Simulation summary

Calculations on Pb2ZrTiO6 (Pmm2) (+0.75% biaxial strain in the (001) plane) with GGA-PBEsol (remark: without LO-TO splitting) yield a highest Γ-point phonon frequency of 702 cm-1.

Calculations on ordered MgS0.25Se0.75 (Amm2, No. 38) (+1.2% biaxial strain parallel to (001)) with r²SCAN yield a CBM effective mass of 0.24 m₀.

With HSEsol+SOC, we obtain for Al2TlMg2 (P2/m, No. 10) (remark: doubtful) a density of electronic states g(E) within roughly 0.2 eV on either side of the Fermi level of 0.330 states/eV per atom.

With GGA-PBEsol, we obtain for Sr3LiPd3 (Cmcm) (+3.6% shear strain between [010] and [100]) a density of electronic states g(E) within roughly 0.4 eV on either side of the Fermi level of 0.421 states/eV per atom, an elastic strain energy of 2.343 meV per atom and a τ of 0.851 GPa.

With LDA, we obtain for Zr3NO (R-3, No. 148) a density of electronic states g(E) within roughly 0.2 eV on either side of the Fermi level of 0.499 states/eV per atom.

With HSE06, we obtain for BiAuCa (P63mc, No. 186) ((0001) in-plane biaxial strain of +3%, no out-of-plane cell relaxation) a density of electronic states g(E) within roughly 0.2 eV on either side of the Fermi level of 0.050 states/eV per atom.

Calculations on HfAl2PbO6 (Amm2, No. 38) with r2SCAN+rVV10 yield a ΔH_f of -3.05 eV per atom.

Calculations on Cd2SiGeP3Bi (P1, No. 1) with PET-MAD-S 1.6+D3(BJ) (machine-learned potential) yield a B_0 of 64 GPa.

With BEEF-vdW, we obtain for CrTa2HfC3 (R3m, No. 160) (with the lattice vectors of HfTa2NbC3) a magnetic moment of 0.27 μ_B/atom.

Calculations on Ir2FeMo (Pmmm, No. 47) (with the lattice vectors of CrFeIr2) with GGA-PBEsol yield a B_0 of 422 GPa.

With HSE06, we obtain for CdPb4S3Se2 (I4/mmm, No. 139) (-2.4% uniaxial strain parallel to [001]) a computed E_g (direct) of 0.940 eV, an elastic strain energy of 5.385 meV per atom and a uniaxial stress σ (positive in tension) of -2.748 GPa.

With PET-MAD-S 1.6 (machine-learned potential), we obtain for SnAl5Ru6 (Cmmm, No. 65) (remark: without LO-TO splitting) a highest Γ-point phonon frequency of 347 cm-1.

Calculations on K2AuGaF6 (C2/m) with HLE17 yield a CBM effective mass of 1.06 m₀.

With GGA-PBEsol, we obtain for ZnIr2Mn (R-3m, No. 166) a ΔH_f of -0.17 eV per atom.

Calculations on V2KS2O (P4/mmm, No. 123) with r²SCAN yield a B_0 of 61 GPa.

With GGA-PBEsol, we obtain for MoTa7 (I4/mmm, No. 139) ((001) in-plane biaxial strain of +1.5%, no out-of-plane cell relaxation) a density of electronic states g(E) within roughly 0.2 eV on either side of the Fermi level of 1.216 states/eV per atom, an elastic strain energy of 11.08 meV per atom and a mean in-plane stress (negative in compression) of 6.606 GPa.

Calculations on MgSrO4 (C2, No. 5) with GGA-PBEsol yield a ΔH_f of -1.78 eV per atom.

With MS-PBEl, we obtain for Cs2H2Te (C2/c, No. 15) an atomic volume of 38.5 A^3/atom.

Calculations on CoPt2Pd5 (I4/mmm) with EAM (force field) yield a single-crystal elastic constant C44 of 89.86 GPa, a ν_VRH of 0.374, an isotropic aggregate V_P of 4.763 km/s, a polycrystalline transverse sound velocity of 2.139 km/s and a Debye temperature (elastic) of 295.8 K.

Calculations on Ni2TiSi3 (R3m, No. 160) with PET-OMat-S (machine-learned potential) yield a B_0 of 148 GPa.

With r²SCAN, we obtain for PtPd2B2 (C2, No. 5) a computed band gap E_g of 0.00 eV.

Calculations on a nanosheet of Zr3TeSeS4 with HSE06@PBE yield an electron affinity of 4.66 eV.

With r²SCAN, we obtain for PbRuO3 (Pnma) (at 8 GPa) a magnetic moment of 0.39 μ_B/atom.

With B1WC, we obtain for Sn3Hg2Pb3S8 (Cm, No. 8) (remark: doubtful) a computed band gap E_g of 0.65 eV.